## CNTi₂ (R3̄m), element: Ti
PBEsol, harmonic results
root-mean-square displacement of Ti along one axis at 298 K by PBEsol: 0.053 Å